First-principles data

According to mBJ, Hg₃RhSe₂F₅ (space group Cm, monoclinic) has a computed excess of the least direct gap over the band gap in mBJ of 0.00 eV.
At the mBJ level, RbNbS₂ (space group R3m, rhombohedral) shows a computed excess of the least direct gap over the band gap in mBJ of 0.31 eV.
At the mBJ level, Cs₆Tl₄Ca₅Cl₂₀ (space group Imm2, orthorhombic) shows a computed excess of the least direct gap over the band gap in mBJ of 0.04 eV.
According to mBJ, HgCrF₈ (space group R3̄, rhombohedral) has a computed excess of the least direct gap over the band gap in mBJ of 0.00 eV.